Simulation summary

compound & space group & system & method & remark & result \\
\hline
NbTaO$_{5}$ & Pmn2$_{1}$ & +0.75% biaxial strain in the (010) plane & GGA-PBEsol & - & strain energy 2.059 meV per atom; mean in-plane stress σ$_{∥}$ (positive = tensile) 3.497 GPa \\
LaKC$_{2}$O$_{6}$ & Cm & +3% biaxial strain in the (001) plane, other dimensions held & AM05 & - & strain energy 7.637 meV per atom; mean in-plane stress σ$_{∥}$ (positive = tensile) 2.785 GPa \\
AlZnScO$_{4}$ & R3m & -1% biaxial strain in the (0001) plane & GGA-PBEsol & - & strain energy 2.340 meV per atom; mean in-plane stress σ$_{∥}$ (positive = tensile) -3.257 GPa \\
GaBO$_{2}$S & Ima2 & +2.4% shear strain between [010] and [001] & PET-MAD-S 1.6 (machine-learned potential) & - & strain energy 0.645 meV per atom; shearing stress 0.614 GPa \\
SnTiBa$_{2}$O$_{6}$ & P4/mmm & -1% biaxial strain in the (110) plane & rigid-ion Morse (force field) & - & strain energy 2.152 meV per atom; mean in-plane stress σ$_{∥}$ (positive = tensile) -2.609 GPa \\
cubic ZrBaO$_{3}$ & Pm$\bar{3}$m & +2.25% uniaxial strain along [001] & r²SCAN & - & strain energy 5.961 meV per atom; uniaxial normal stress (compression negative) 5.755 GPa \\
WTiO4 & Cmmm & +3.6% shear strain between [100] and [001] & PET-OMat-S (machine-learned potential) & doubtful: it relaxed to a cell whose proportions differ from the given one's by over 8% & strain energy 3.460 meV per atom; shearing stress 2.637 GPa \\
GaIn$_{2}$PAs$_{2}$ & Cm & -2% biaxial strain in the (001) plane & GGA-PBEsol & - & strain energy 7.021 meV per atom; mean in-plane stress σ$_{∥}$ (positive = tensile) -2.266 GPa \\
SiGeO$_{4}$ & Cmmm & +3% uniaxial strain along [001] & rigid-ion Morse (force field) & - & strain energy 9.388 meV per atom; uniaxial normal stress (compression negative) 11.02 GPa \\
Pb4C3Ge & P-4m2 & +1% biaxial strain in the (001) plane & r²SCAN & doubtful & strain energy 1.357 meV per atom \\
Zn$_{3}$CdS$_{2}$Se$_{2}$ & P3m1 & +1.2% uniaxial strain along [1-100] & SevenNet-0+D3(BJ) (machine-learned potential) & - & strain energy 0.577 meV per atom; uniaxial normal stress (compression negative) 0.686 GPa \\
SnSe$_{2}$ & - & sheet, +1.5% biaxial strain in its plane & GGA-PBE & - & strain energy 4.247 meV per atom; average in-plane stress σ$_{2D}$ (+ tensile, − compressive) 1.040 N/m \\
AgCu & P4/mmm & +3% uniaxial strain along [001], other dimensions held & EAM (force field) & - & strain energy 5.688 meV per atom; uniaxial normal stress (compression negative) 3.995 GPa \\
α-quartz SiO$_{2}$ & - & -3% biaxial strain in the (0001) plane & PBEsol+D3(BJ) & - & strain energy 7.041 meV per atom; mean in-plane stress σ$_{∥}$ (positive = tensile) -2.920 GPa \\
ordered Ba$_{0.5}$Ca$_{0.5}$TiO$_3$ & P4/mmm, No. 123 & +0.75% biaxial strain parallel to (001) & GGA-PBEsol & - & strain energy 1.404 meV per atom; mean in-plane stress σ$_{∥}$ (positive = tensile) 2.762 GPa \\
SnGeSe$_{2}$ & - & sheet, +1% biaxial strain in its plane & PET-OMAD-S (machine-learned potential) & - & strain energy 1.562 meV per atom; average in-plane stress σ$_{2D}$ (+ tensile, − compressive) 0.562 N/m \\
In$_{2}$BAlN$_{4}$ & I$\bar{4}$ & -2% biaxial strain in the (001) plane & PBE+D4 & - & strain energy 7.140 meV per atom; mean in-plane stress σ$_{∥}$ (positive = tensile) -5.241 GPa \\
GaInO$_{3}$ & R32 & +2.4% biaxial strain in the (0001) plane & RPBE & - & strain energy 13.71 meV per atom; mean in-plane stress σ$_{∥}$ (positive = tensile) 7.383 GPa \\
SnAg$_{2}$BaS$_{4}$ & I222 & +0.5% biaxial strain in the (001) plane & GGA-PBEsol & - & strain energy 0.284 meV per atom; mean in-plane stress σ$_{∥}$ (positive = tensile) 0.421 GPa \\
In$_{5}$PAs$_{4}$ & I$\bar{4}$m2 & +3% uniaxial strain along [110] & GGA-PBEsol & - & strain energy 3.773 meV per atom; uniaxial normal stress (compression negative) 1.571 GPa \\
Fe$_{3}$LaSi$_{2}$ & P6/mmm & +2.4% biaxial strain in the (0001) plane & MACE-MPA-0 (machine-learned potential) & - & strain energy 10.47 meV per atom; mean in-plane stress σ$_{∥}$ (positive = tensile) 4.183 GPa \\
defect chalcopyrite Al$_{2}$HgSe$_{4}$ & - & -1.5% biaxial strain in the (110) plane & MACE-MPA-0 (machine-learned potential) & - & strain energy 2.774 meV per atom; mean in-plane stress σ$_{∥}$ (positive = tensile) -1.102 GPa \\
Pb2SnO4 & P42/mbc & -1.2% biaxial strain in the (100) plane & CHGNet 0.3.0 (machine-learned potential) & - & strain energy -0.689 meV per atom; mean in-plane stress σ$_{∥}$ (positive = tensile) -0.321 GPa \\
HgCd$_{7}$S$_{8}$ & Cm & +2% biaxial strain in the (010) plane, other dimensions held & GGA-PBEsol & doubtful & strain energy 7.233 meV per atom \\
monoclinic WNiO$_{4}$ & - & +1.5% biaxial strain in the (001) plane & PET-OMat-S (machine-learned potential) & - & strain energy 4.051 meV per atom; mean in-plane stress σ$_{∥}$ (positive = tensile) 3.724 GPa \\
wurtzite ZnSe & - & +2% biaxial strain in the (0001) plane & PET-MAD-S 1.6 (machine-learned potential) & - & strain energy 6.779 meV per atom; mean in-plane stress σ$_{∥}$ (positive = tensile) 2.337 GPa \\
Ga$_{2}$In$_{3}$As$_{5}$ & R3m & -0.8% biaxial strain in the (11-20) plane & r²SCAN & - & strain energy 1.407 meV per atom; mean in-plane stress σ$_{∥}$ (positive = tensile) -1.038 GPa \\
Co$_{2}$OTe & P3m1 & +3.6% uniaxial strain along [11-20], other dimensions held & PET-OMat-S (machine-learned potential) & doubtful: it relaxed to a cell whose proportions differ from the given one's by over 8% & strain energy 5.724 meV per atom; uniaxial normal stress (compression negative) 2.637 GPa \\
Nb$_{8}$CN$_{7}$ & C2/m & +1% uniaxial strain along [100], other dimensions held & PET-OMAD-S (machine-learned potential) & - & strain energy 1.621 meV per atom; uniaxial normal stress (compression negative) 4.903 GPa \\
Ge$_{7}$Si & C2/m & +1% biaxial strain in the (001) plane & Tersoff (force field) & - & strain energy 2.462 meV per atom; mean in-plane stress σ$_{∥}$ (positive = tensile) 1.739 GPa \\
AlInPAs & R3m & +1% biaxial strain in the (10-10) plane & GGA-PBEsol & - & strain energy 1.915 meV per atom; mean in-plane stress σ$_{∥}$ (positive = tensile) 1.286 GPa \\
In$_{4}$Te$_{2}$SeS & P3m1 & +4.5% shear strain between [0001] and [1-100] & PBE+D3(BJ) & - & strain energy 1.792 meV per atom; shearing stress 0.336 GPa \\